Computed values

1. missing O atom near the interface of an Al2SiO5 film on GaN(0001), 1.1 Å into the amorphous Al2SiO5 from interface 2, the N face, (000-1), of GaN against Al2SiO5, total charge 0, reaction: among the atoms of the O vacancy + H2, a step that breaks Al-Si and H-H and forms Al-H, Al-H, Al-H, O-Si and Si-H: r2SCAN+rVV10 + transition-state theory with a kT/h prefactor (remark: one path at one site in one model; a more direct path may be much lower; not checked against measurements) log10 kf (kf in s⁻¹, ZPE-corrected) at 125 °C -11.0, log10 kf (kf in s⁻¹, ZPE-corrected) at 400 °C -1.0, decadic logarithm of the ZPVE-corrected rate constant of the reverse reaction in s⁻¹ at 125 °C -12.3, decadic logarithm of the ZPVE-corrected rate constant of the reverse reaction in s⁻¹ at 400 °C -1.8